Crystal, Space group, Functional, dip position in the reflection spectrum [nm], Reflectance at the dip [%]
TaNb15, "Cmmm, No. 65", DFT (r2SCAN), 580, 52
Zr3IrCu2, "Cmmm, No. 65", DFT (r2SCAN), 410, 37
LiAcPt2Ge2, "P-3m1, No. 164", DFT (r2SCAN), 410, 33
LaSc3Fe, "Pm-3m, No. 221", DFT (r2SCAN), 420, 53
NiMn2S4, "Fd-3m, No. 227", DFT (r2SCAN), 540, 30
ZrPtSn, "P63mc, No. 186", DFT (r2SCAN), 430, 45
La2MgNi4Sn3, "P-4m2, No. 115", DFT (r2SCAN), 390, 36
Y4PS3, Cmmm, DFT (r2SCAN), 490, 5
MgScTa2N4, P2/m, DFT (r2SCAN), 390, 21
AuTaS2, P63/mmc, DFT (r2SCAN), 440, 29
Hf2ZrIn, "I4/mmm, No. 139", DFT (r2SCAN), 410, 46
Ba2RhZn3, "Fmmm, No. 69", DFT (r2SCAN), 470, 51
Ag3SnSe2S2, "C2, No. 5", r2SCAN+rVV10, 470, 16
ScMgAuZn, "F-43m, No. 216", DFT (r2SCAN), 470, 32
Sr2Zn5Al3, P-4m2, DFT (r2SCAN), 520, 57
YScMg2, "Fm-3m, No. 225", DFT (r2SCAN), 540, 48
ScNi4Ir, F-43m, DFT (r2SCAN), 550, 57
BaRhSi3, "I4mm, No. 107", DFT (r2SCAN), 430, 42
titanium phosphide, "P63/mmc, No. 194", DFT (r2SCAN), 660, 42
Sr2GaSi3, "Pmm2, No. 25", DFT (r2SCAN), 610, 24
ScAg7Zn5, "Imm2, No. 44", DFT (r2SCAN), 410, 55
YHf5, P-62m, DFT (r2SCAN), 690, 52
MoNiIr2, "I4/mmm, No. 139", DFT (r2SCAN), 630, 60
Sr2Os3B5, C2, DFT (r2SCAN), 720, 36